Calculated properties

| Compound | System | Functional | Remark | Result |
|---|---|---|---|---|
| Sb2Te3 | recoiling Te atom, tetradymite structure, bonded to 6 Sb, 140-atom cell at 0 K, at r2SCAN+rVV10's lattice, kicked about 3° off [0001], 48° from pointing at a bonded neighbour, on a line that passes 2.4 Å from the Sb atom 2.1 Å ahead, one trajectory after a recoil of 10.9 eV | r2SCAN molecular dynamics | - | number of surviving Sb vacancies 0.00; number of surviving Te vacancies 1; final count of defect atoms (interstitials + shifted atoms + antisites) 2; number of same-species replacements 0.00; final displacement of the primary knock-on atom 4.4 Å |
| Cl atom transfer from adsorbed SiCl₂I₂ to the Si-terminated Mo₅Si₃(110) surface, leaving SiClI₂* | - | harmonic transition-state theory on RPBE//rev-vdW-DF2 | DFT didn't follow the whole path; the reactant is unbound in this method, so this means little | decadic logarithm of the forward rate coefficient in s⁻¹ at 200 °C 11.8; decadic logarithm of the forward rate coefficient in s⁻¹ at 300 °C 11.9; decadic logarithm of the forward rate coefficient in s⁻¹ at 400 °C 12.0 |
| pristine p(2×2)-reconstructed Ge(100) with buckled dimers | S atom (in SH; bonded to H, and to Ge of the surface) of the adsorbed product of the step H2S → SH* + H* (H2S dissociates at a bond to H), coverage 0.78 per nm² | PBEsol ΔSCF on r2SCAN+rVV10 geometries | not checked against measurements; the product may have lower forms | S 2p3/2 binding energy shift relative to S bonded to 2 H in gas-phase H₂S -3.45 eV |
| amorphous Ga-Zn oxide (Ga:Zn = 1:5) | O atom (of a hydroxyl; neighbours Zn at 1.97 Å (which has 4 O), Zn at 2.04 Å (4 O), Zn at 2.12 Å (5 O); H at 0.987 Å; 0.99 Å from the defect) at interstitial H (charge +1; as a hydroxyl; nearest metals Zn at 2.4 Å, Zn at 2.4 Å, Zn at 2.5 Å, Zn at 2.5 Å and Zn at 2.7 Å) | HSE06 on r2SCAN geometries | such values missed their lab check; a learned potential made the glass | C_Q(¹⁷O) -5.21 MHz; ηQ 0.20 |